Calculated properties

crystal, space group, case, experimental value, theory, remark, surface energy per unit area [J m⁻²]
MoGeSi, Cmcm, "(001) surface, 9.3 Å film", -, SevenNet-0 (machine-learned potential), -, 0.85
delafossite CuRhO₂, R3̄m, "(101̄0) surface plane, 3.6 Å film", -, PW91, -, 1.15
Ga2AlP3, P3m1, "(11-20) surface, 5.8 Å film", -, PBE+D3, doubtful: it includes the strain energy of another functional's geometry, 1.07
columbite titanium(IV) oxide, -, "(001) surface plane, 12.2 Å film", "TiO2 (rutile, P42/mnm): mean surface energy 2.2 J/m² (calorimetry)", DFT-PBE, doubtful: it includes the strain energy of another functional's geometry, 1.04
RuIr, P4/mmm, "(110) surface plane, 3.8 Å film", -, WC, doubtful: it includes the strain energy of another functional's geometry, 3.36
Mo₃CP₂, R32, "(101̄0) surface plane, 4.7 Å film", -, DFT-PBEsol, -, 2.42
InGa4P3As2, Cm, "(010) surface, 5.9 Å film", -, PET-OMAD-S (machine-learned potential), -, 0.75
Al2CS, R3m, "(11-20) surface, 5.2 Å film", -, DFT-PBEsol, doubtful: it includes the strain energy of another functional's geometry, 1.44